First-principles data

formula & symmetry & system & method & remark & result \\
\hline
MoMnGaN & P-3m1 & - & DFT (PBEsol) & - & mean density of states in a window of roughly ±0.4 eV centred on E$_F$ 0.645 states/eV per atom; spin polarization near E$_F$ -28.63 %; highest spin moment of any atom 1.500 Bohr magnetons \\
MnMgF$_4$ & C2/c & - & HISS & - & effective mass of electrons 0.54 m_e \\
NpNaCO$_5$ & Pmn2$_1$ & - & LDA+U & - & highest spin moment of any atom 1.535 Bohr magnetons \\
In4Te2SeS & R3m & Bi substituting for Te (site 1 of 2), 1 in 8 & DFT-LDA & doubtful & total magnetic moment per cell 0.497 Bohr magnetons; highest spin moment of any atom 0.248 Bohr magnetons \\
Pd$_2$PuSi$_2$ & I4/mmm & (100) surface plane, 8.1-Å-thick slab & MACE-MPA-0 (machine-learned potential) & not the ground state & surface energy 1.3 J/m^2 \\
Ag2SeO4 & Fddd & (001) surface, 6.3 Å film & HISS & - & theoretical band gap E$_g$ 4.0 eV \\
Nb5Te4 & I4/m & Sn substituting for Nb (12-fold site), 1 in 15 & DFT (r2SCAN) & - & substitution energy 1.3 eV \\
W$_2$VTa$_3$ & P4/mmm & (110) surface plane, 4.5-Å-thick slab & PBEsol+DMFT & - & theoretical band gap E$_g$ 0.0 eV \\
IrRh2 & I41/amd & (001) surface, 11.4 Å film & hybrid DFT (HSE06) & doubtful: it includes the strain energy of another functional's geometry & surface energy 3.1 J/m^2 \\
ZrHf$_3$C$_4$ & Pm$\bar{3}$m & neutral Zr vacancy (VZr), 32-atom supercell, elemental reference states & r2SCAN+SOC & doubtful: the cell's symmetry or starting geometry may have kept it from a lower structure & E$_{form}$ 9.3 eV \\
Pt$_3$Ca$_2$Sb & R$\bar{3}$m & neutral Sb-on-Ca antisite (SbCa), 24-atom supercell, elemental reference states & DFT (PBEsol) & - & E$_{form}$ 1.8 eV \\
CdZnCs$_4$Sb$_2$H$_2$ & Pm & - & DFT-LDA & doubtful & effective mass of electrons 0.49 m_e \\